Q: What does GGA-PBE give for a (110) slab of NiIn$_4$ intermetallic (space group Ccce, orthorhombic) (5.4-Å-thick slab)?
A: The work function is 3.88 eV.

Task: estimate the r2SCAN meta-GGA result for a (111)-oriented slab of cobalt disilicide (~9 Å thick, outermost Si replaced by Ta).
Answer: work function 3.64 eV